Simulation summary

| Formula | Case | Functional | Remark | Segregation energy from a substitutional site in bulk CuAl2 (negative if bound) [eV] |
|---|---|---|---|---|
| Ni on the Cu site at the (112)[1-10] symmetric tilt grain boundary in θ-CuAl₂ | substituting on the most compressed Cu site, one solute atom per 0.83 nm² | r2SCAN | not checked against measurements | -0.21 |